{"compound": "gas-phase reaction WF6 + HOSiH2OSiH2OH → W(OSiH2OSiH2OH)F5 + HF", "system": "second reactant: a molecular model of a pair of neighbouring silanols; surface modeled: silica", "method": "ωB97X-D3(BJ)", "H-F Mayer bond order (new bond in the second product)": 0.97}